Calculated properties

r2SCAN+rVV10 run on La3SnO in C2/m, No. 12 finished: electrons per atom (filled shells, Sn 5p) = 2.9, band centre from the Fermi level (filled shells, Sn 5p) = -1.73 eV, electrons per atom (filled shells, O 2p) = 4.7, band centre from the Fermi level (filled shells, O 2p) = -5.25 eV
r2SCAN+rVV10 run on ammonium pentaborate tetrahydrate (NH4B5O6(OH)4·2H2O) in Aea2, No. 41 finished: electrons per atom (filled shells, O 2p) = 4.9, band centre from the valence band top (filled shells, O 2p) = -2.78 eV
DFT (r2SCAN) run on Sr8Pt2Au3 in Cmmm finished: electrons per atom (filled shells, Pt 5d) = 9.6, band centre from the Fermi level (filled shells, Pt 5d) = -2.87 eV, electrons per atom (filled shells, Au 5d) = 9.9, band centre from the Fermi level (filled shells, Au 5d) = -4.79 eV
r2SCAN+U run on Ce(SO4)(OH) in P21/c, No. 14 finished: electrons per atom (filled shells, S 3p) = 1.2, band centre from the valence band top (filled shells, S 3p) = -8.47 eV, electrons per atom (filled shells, O 2p) = 4.8, band centre from the valence band top (filled shells, O 2p) = -4.95 eV
DFT (r2SCAN) run on FrGaGe in P-6m2 finished: electrons per atom (filled shells, Ge 4p) = 3.1, band centre from the Fermi level (filled shells, Ge 4p) = -2.31 eV
DFT (r2SCAN) run on Mn3Ni9Ga4 in P4/mmm, No. 123 finished: electrons per atom (filled shells, Mn 3d) = 5.6, band centre from the Fermi level (filled shells, Mn 3d) = -3.00 eV, electrons per atom (filled shells, Ni 3d) = 8.9, band centre from the Fermi level (filled shells, Ni 3d) = -2.30 eV, electrons per atom (filled shells, Ga 4s) = 1.3, band centre from the Fermi level (filled shells, Ga 4s) = -7.80 eV
DFT (r2SCAN) run on Sc4SiCBi in Cmcm, No. 63 finished: electrons per atom (filled shells, Bi 6s) = 1.6, band centre from the Fermi level (filled shells, Bi 6s) = -11.92 eV, electrons per atom (filled shells, Bi 6p) = 4.0, band centre from the Fermi level (filled shells, Bi 6p) = -3.41 eV
DFT (r2SCAN) run on Ca2InTaO6 in P21/c, No. 14 finished: electrons per atom (filled shells, In 5s) = 0.6, band centre from the valence band top (filled shells, In 5s) = -5.09 eV, electrons per atom (filled shells, In 5p) = 0.7, band centre from the valence band top (filled shells, In 5p) = -3.07 eV, electrons per atom (filled shells, Ta 5d) = 2.4, band centre from the valence band top (filled shells, Ta 5d) = -3.14 eV
r2SCAN+U run on BaNpMoO6 in C2, No. 5 finished: electrons per atom (filled shells, Mo 4d) = 3.7, band centre from the valence band top (filled shells, Mo 4d) = -4.01 eV, electrons per atom (filled shells, O 2p) = 4.7, band centre from the valence band top (filled shells, O 2p) = -3.78 eV
DFT (r2SCAN) run on LaCu3Si in I4mm, No. 107 finished: electrons per atom (filled shells, Si 3p) = 3.4, band centre from the Fermi level (filled shells, Si 3p) = -2.97 eV
DFT (r2SCAN) run on VMo5Si2 in P-4m2, No. 115 finished: electrons per atom (filled shells, V 3d) = 3.9, band centre from the Fermi level (filled shells, V 3d) = -2.17 eV, electrons per atom (filled shells, Mo 4d) = 5.3, band centre from the Fermi level (filled shells, Mo 4d) = -3.02 eV, electrons per atom (filled shells, Si 3p) = 2.9, band centre from the Fermi level (filled shells, Si 3p) = -4.28 eV
DFT (r2SCAN) run on MgZnAl in Imma, No. 74 finished: electrons per atom (filled shells, Zn 3d) = 9.9, band centre from the Fermi level (filled shells, Zn 3d) = -8.05 eV, electrons per atom (filled shells, Al 3p) = 3.2, band centre from the Fermi level (filled shells, Al 3p) = -3.85 eV